First-principles data

1. InAl₂P₂Sb (No. 156): DFT-PBEsol elastic Debye temperature 291.7 K
2. Ba₂Mg (No. 139): hybrid DFT (HSE06) elastic Debye temperature 142.0 K
3. Au₂PdSn (No. 119): DFT-PBEsol elastic Debye temperature 148.4 K
4. Cd₃Zn₃S₄Se₂ (No. 156): DFT-PBEsol elastic Debye temperature 248.8 K
5. NaGaI4 (I-4): DFT-PBEsol elastic Debye temperature 41.15 K
6. AuCu₂Zn (No. 139): DFT-PBEsol elastic Debye temperature 252.0 K
7. ordered Ba₀.₅Ca₀.₅SeO₃ (No. 148): DFT-PBEsol elastic Debye temperature 305.4 K
8. YScSbAsO₈ (No. 119): DFT-PBEsol elastic Debye temperature 482.9 K